Mo₂NbRu (space group P4/mmm) by PBEsol → theoretical electronic band gap 0.00 eV